DFT results

| Compound | Case | Method | Remark | net charge on Si from ground-state IAO population analysis [e] |
|---|---|---|---|---|
| SiO2 on Si(001) (model 2) | Si atom (bonded to 1 O at 1.64 Å, 1 H at 1.65 Å and 2 Si at 2.33 to 2.35 Å; bonded to the added H; 2.8 Å into the Si from the interface) at an O vacancy with added H (charge +1; 1.3 Å into the Si from the interface) in a stack | DFT-HSE06 | one small model of the interface | 0.78 |